We ran LAK on r²SCAN geometries on a Ga atom (bonded to 5 O; 3.79 Å from the defect) at interstitial H (charge -1; as H on metal; nearest metals Ga at 1.5 Å, Ga at 2.9 Å, Ga at 2.9 Å, Ga at 3.0 Å and Ga at 3.3 Å) in amorphous Ga2O3 (remark: such values missed their lab check; a learned potential made the glass; usually not the lowest form at this charge; the sign means little, as η is near 1) and found that its quadrupole interaction constant C_Q of the ⁷¹Ga nucleus is 6.5 MHz. When Si_Ga defect near the interface between amorphous Al2O3 and the amorphous InGaZnO4 beneath it (depth in a-InGaZnO4 = 2.1 Å, relative to interface 1) is calculated with HISS (remark: one site in one model; shallow levels aren't counted), the stable charge state q for any E_F in the a-InGaZnO4 gap is 1 e. When SiH3Br adsorbed on Si-terminated Mo3Si(110) is calculated with r²SCAN+rVV10//rev-vdW-DF2 (remark: the same calculation in rev-vdW-DF2 missed its lab check; some starts fell apart, so it may be short-lived), the adsorption energy, with more negative values meaning stronger binding is -1.75 eV and the formation energy w.r.t. SiH4(g) + HBr(g) + H2(g) is -2.52 eV. We ran RPBE//rev-vdW-DF2 on N2O* → NO* + N* on Ir(111) (remark: not checked against measurements) and found that its ΔE of reaction with adsorbates at infinite separation is -1.17 eV. We ran ωB97M-V/C-PCM//B3LYP-D4 with no outer waters on the aqueous equilibrium [Au(CH4N2S)(H2O)]⁺ + CH4N2S ⇌ [Au(CH4N2S)2]⁺ + H2O (ligand, in any protonation state: thiourea) (remark: the same calculation in ωB97M-V/SMD missed its lab check) and found that its log10 of the association constant at 25 °C is 12.7. When the reaction Si-O + HF → Si-F + H-O of one molecule with one Si-O bond in a-SiO2 after densification (before the reactant molecule is introduced, at a 1.63 Å bond chosen as representative, target Si bound to 4 O, leaving-group O shared by 2 Si with a bridging angle of 131°) is calculated with r²SCAN+rVV10 (remark: the glass is a bond-switching model), the QTAIM charge of the attacked Si center is 3.26 e and the leaving O Bader charge is -1.63 e. When the gas-phase ion-pair formation e⁻ + GaMe(NCO) → GaMe⁺ + NCO⁻ + e⁻ is calculated with r²SCAN-D4//ωB97X-D3(BJ) (remark: not checked against measurements), the thermodynamic energy threshold E_thr at 0 K is 7.39 eV. We ran optB88-vdW//rev-vdW-DF2 on cyclo[C(CH)CHCHCHCHCH]* → cyclo[C(C)CHCHCHCHCH]* + H* on Mo(110) (remark: not checked against measurements) and found that its ΔE of reaction with adsorbates at infinite separation is -0.24 eV.